Simulation summary

| Compound | System | Functional | Remark | Result |
|---|---|---|---|---|
| beta-Si3N4 | Si-site B neighboring Si on the N site, lowest-energy configuration for each charge state | HSE06 hybrid DFT | not checked against measurements | (2+/+) double donor level above the valence band 1.52 eV; pressure dependence of the (+2/+1) level above EV, d(ET − EV)/dP 10 meV/GPa; pressure dependence of the (+2/+1) level depth below EC, d(EC − ET)/dP 3 meV/GPa |
| amorphous indium gallium oxide with an atomic In:Ga ratio of 1:2 | O atom (bonded to 3 In and 1 Ga; to 2 In and 1 Ga without the defect; 2.74 Å from the defect) at an O vacancy (charge +2; the missing O was bonded to 4 In; nearest metals In at 2.0 Å, In at 2.2 Å, In at 2.5 Å, Ga at 3.2 Å and In at 3.5 Å) | r2SCAN meta-GGA | not checked against measurements; a learned potential made the glass; includes a lasting rearrangement of the glass; without the cell's charged background, about 0.2 eV higher per unit of positive charge; with the core hole its sign may differ | O 1s XPS binding energy shift (initial-state approximation) referenced to the mean of all O sites in the defect-free film -0.10 eV; change in the atom's initial-state O 1s binding energy on introducing the defect 0.43 eV |
| CH3C(C)CHC(CH)CH3(ads) on Ru(10-15) | - | rev-vdW-DF2 | - | q_Bader(ads) -1.13 e; ΔWF on adsorption, 1.35 nm² per adsorbate -0.74 eV; highest unscaled harmonic adsorbate frequency ω_max 3034 cm-1 |
| Co(CH2CHCH2)(CO)* fragmentation step giving Co(CO)* + CH2CHCH2* on an Co(0001) slab | - | optB88-vdW//rev-vdW-DF2 | the same calculation in rev-vdW-DF2 missed its lab check; DFT didn't follow the whole path | activation barrier relative to the adsorbed reactant 0.56 eV |